First-principles data

- Janus SnSSe in P3m1: PBE+D3(BJ) bulk elastic modulus 35 GPa
- Co4NiGe10 in I4/mmm: SevenNet-l3i5 (machine-learned potential) softest optical mode frequency at q = 0 (negative if unstable) 39.61 cm-1
- L12 NbCo3: PET-OMat-S (machine-learned potential) bulk elastic modulus 200 GPa
- Na2Bi2O3Se in Imm2: HSE06@PBE calculated band gap 2.16 eV